PBE+D3 run on wurtzite aluminium nitride (P6_3mc), (11-20) surface plane, t_film = 9.4 Å finished: electron affinity = 2.87 eV [expt.: AlN (wurtzite, P63mc): electron affinity 1.9 eV (298 K)]